Σ97 (5 5 12)[1-10] symmetric tilt grain boundary in bcc Mo; r²SCAN; min. Mo-Mo interatomic distance, d_min 2.46 Å